## bare Ti(0001), surface Ti atom (bonded to 9 Ti, and to O of the adsorbate; level with the adsorbate-free surface's top heavy atom) beside reacted iPrOH (split into C3H7O (on Ti) and H (on Ti)), coverage 0.84 per nm²
RPBE ΔSCF on r2SCAN+rVV10 geometries results
remark: its lab check passed, but had no case like this; other products may be lower
Ti 2p3/2 binding energy (referenced to the Fermi level, calibrated to one measured line): 453.82 eV
XPS chemical shift of Ti 2p3/2 from the substrate component: 0.08 eV

## bare TiN(100), surface Ti atom (bonded to 5 N, and to Si of the adsorbate; 0.1 Å below the adsorbate-free surface's top heavy atom; one of 2 alike) beside the adsorbed product of the step SiCl3* → SiCl2* + Cl* (earlier: Si2Cl6 dissociates at its bond to SiCl3; SiCl3 = trichlorosilyl), coverage 0.86 per nm²
r2SCAN ΔSCF on r2SCAN+rVV10 geometries results
remark: its lab check passed, but had no case like this; the program warned about the relaxation's electronic state; its calibration, in a metal, may not carry over; the product may have lower forms
Ti 2p3/2 binding energy (referenced to the Fermi level, calibrated to one measured line): 454.67 eV

## bare rutile TiO2(110), surface Ti atom (bonded to 5 O, and to Cl of the adsorbate; 1.0 Å below the adsorbate-free surface's top heavy atom) beside reacted SiMe3Cl (split into C3H9Si (on O) and Cl (on Ti)), coverage 0.87 per nm²
PBEsol ΔSCF on r2SCAN+rVV10 geometries results
remark: its lab check passed, but had no case like this; its calibration, in a metal, may not carry over; other products may be lower; less sure, as electrons probably drifted into a level that the hole pulls down; less sure for a transition metal in a compound
Ti 2p3/2 binding energy (referenced to the vacuum level of the adsorbate-free surface, calibrated to one measured line): 463.49 eV

## clean (001) face of TiSi2 in the C54 structure, surface Ti atom (bonded to H and 7 Si, and to C of the adsorbate; level with the adsorbate-free surface's top heavy atom) beside intact adsorbed SiH3(NiPr2), surface coverage 0.64 nm⁻²
RPBE ΔSCF on r2SCAN+rVV10 geometries results
remark: its lab check passed, but had no case like this; the thin slab distorts; the surface is metastable, as it has a lower form; its calibration, in a metal, may not carry over; a bond of the surface opens
Ti 2p3/2 binding energy (referenced to the Fermi level, calibrated to one measured line): 453.89 eV